DFT results

Calculations on carbon substituting for oxygen complexed with zirconium substituting for silicon in α-quartz SiO₂ (#154) with HSE (remark: the host may rearrange around C_O–Zr_Si(+1)) yield an ε(0/+) − Ev of 3.23 eV and an Ec − ε(0/+) of 4.56 eV.

With HSE, we obtain for a molybdenum-site vacancy in Ag₆Mo₁₀O₃₃ (#2) (crystallographic site 2i, (x, y, z) = (0.18, -0.0, 0.68)) (remark: further charges may be stable) an ε(-/+) − Ev of 0.41 eV, an Ec − ε(-/+) of 2.71 eV, an ε(2-/-) − Ev of 0.93 eV, an Ec − ε(2-/-) of 2.18 eV, an ε(3-/2-) − Ev of 2.27 eV and an Ec − ε(3-/2-) of 0.84 eV.

With r²SCAN, we obtain for a sulfur-site vacancy in tungstenite (WS₂) (#194) an ε(-/0) − Ev of 0.89 eV.

Calculations on nitrogen substituting for sulfur in MgHgZn₂S₄ (#121) with DD-RSH-CAM yield an ε(+/3+) − Ev of 0.79 eV, an Ec − ε(+/3+) of 2.51 eV, an ε(-/+) − Ev of 1.12 eV and an Ec − ε(-/+) of 2.18 eV.

Calculations on a mercury-site vacancy in MgHgCd₂Se₄ (#121) with HSE (remark: further charges may be stable) yield an ε(0/2+) − Ev of 0.61 eV, an Ec − ε(0/2+) of 0.99 eV, an ε(2-/0) − Ev of 0.79 eV and an Ec − ε(2-/0) of 0.81 eV.

Calculations on nitrogen substituting for oxygen in BaGa(BO₃)F₂ (#176) with HSE yield an ε(2+/3+) − Ev of 0.38 eV, an Ec − ε(2+/3+) of 6.84 eV, an ε(+/2+) − Ev of 1.25 eV, an Ec − ε(+/2+) of 5.96 eV, an ε(0/+) − Ev of 1.36 eV and an Ec − ε(0/+) of 5.85 eV.

With HSE, we obtain for aluminum substituting for silicon complexed with boron substituting for silicon in HfSiO₄ (#141) (remark: Al_Si–B_Si can rearrange into a lower defect) an ε(-/0) − Ev of 1.34 eV, an Ec − ε(-/0) of 5.90 eV, an ε(2-/-) − Ev of 1.44 eV and an Ec − ε(2-/-) of 5.80 eV.

Calculations on a nitrogen-on-aluminum antisite defect in Ga₃AlN₄ (#215) with HSE yield an ε(+/2+) − Ev of 1.06 eV, an Ec − ε(+/2+) of 2.57 eV, an ε(0/+) − Ev of 2.24 eV, an Ec − ε(0/+) of 1.39 eV, an ε(-/0) − Ev of 2.54 eV and an Ec − ε(-/0) of 1.09 eV.

With HSE, we obtain for phosphorus substituting for yttrium in cubic Y₂O₃ (#206) (24d: 0.28, 0, 0.25) (remark: further charges may be stable) an ε(0/2+) − Ev of 3.78 eV and an Ec − ε(0/2+) of 1.88 eV.

With DD-RSH-CAM, we obtain for antimony substituting for selenium in beta-GaSe an ε(-/0) − Ev of 0.48 eV and an Ec − ε(-/0) of 1.72 eV.

Calculations on interstitial tantalum in M-TbTaO₄ with HSE (remark: further charges may be stable; 4f levels left out) yield an ε(0/+) − Ev of 4.45 eV, an Ec − ε(0/+) of 1.26 eV, an ε(-/0) − Ev of 4.73 eV and an Ec − ε(-/0) of 0.97 eV.

Calculations on O vacancy in Pd(NO3)2 (P21/c) (site 4e at 0.33 0.19 0.96) with r2SCAN+rVV10 with HSE06 band edges yield an ε(-/0) − Ev of 2.87 eV and an Ec − ε(-/0) of 0.67 eV.

With r2SCAN+rVV10 with HSE06 band edges, we obtain for oxygen substituting for arsenic in MgGa₂SnAs₄ (#121) an ε(-/+) − Ev of 0.63 eV and an Ec − ε(-/+) of 0.54 eV.

With DD-RSH-CAM, we obtain for interstitial Se in Ba4SeS3 (Cmmm) (remark: further charges may be stable) an ε(0/2+) − Ev of 1.07 eV, an Ec − ε(0/2+) of 2.65 eV, an ε(2-/0) − Ev of 3.35 eV and an Ec − ε(2-/0) of 0.36 eV.

With r2SCAN with HSE06 band edges, we obtain for a copper-site vacancy in Cu₂BeSnSe₄ (#82) (Wyckoff site 2a, x = 0, y = 0, z = 0) an ε(-/0) − Ev of 0.06 eV and an Ec − ε(-/0) of 1.14 eV.

Calculations on oxygen substituting for arsenic complexed with silicon substituting for arsenic in zincblende GaAs (#216) with HSE (remark: the host may rearrange around O_As–Si_As(-2)) yield an ε(2-/0) − Ev of 1.23 eV and an Ec − ε(2-/0) of 0.12 eV.